Calculated properties

PBE0-D3(BJ) run on gas-phase reaction YCp3(CO) → YCp3 + CO finished: r(Y-C), leaving ligand, reactant geometry = 2.477 Å, summed Wiberg-Mayer bond order to the departing ligand = 0.46, relaxed bond stiffness (inverse compliance) of the bond being cleaved = 70 N/m, q_Bader(leaving ligand) in the reactant = -0.09 e, electronic dissociation energy to unrelaxed fragments = 61 kJ/mol
PBE0-D3(BJ) run on gas-phase reaction YCp2(iBu) → YCp2 + iBu finished: r(Y-C), leaving ligand, reactant geometry = 2.367 Å, summed Wiberg-Mayer bond order to the departing ligand = 0.69, relaxed bond stiffness (inverse compliance) of the bond being cleaved = 139 N/m, q_Bader(leaving ligand) in the reactant = -0.62 e, electronic dissociation energy to unrelaxed fragments = 322 kJ/mol